First-principles data

## Tl2SiSe3 (P-1)
r2SCAN results
energy of formation: -0.57 eV/atom

## NbMoSn4 (No. 140)
OFR2 results
remark: doubtful: it includes the strain energy of another functional's geometry
energy of formation: 0.00 eV/atom

## CrRu2 (Pnma)
PBEsol results
energy of formation: 0.08 eV/atom

## MoMnGaC (No. 164)
r2SCAN results
energy of formation: -0.18 eV/atom

## CaSn2Bi2 (R-3m)
TM results
remark: doubtful: it includes the strain energy of another functional's geometry
energy of formation: -0.29 eV/atom

## InGaTe2 (P-3m1), sheet, 1 layer
LDA results
remark: doubtful: it includes the strain energy of another functional's geometry
energy of formation: -0.22 eV/atom

## CaPd2InGa (No. 129)
r2SCAN results
energy of formation: -0.74 eV/atom

## Ba4MnCuSi6 (No. 42)
MS1 results
remark: not the ground state; doubtful: it includes the strain energy of another functional's geometry
energy of formation: -0.32 eV/atom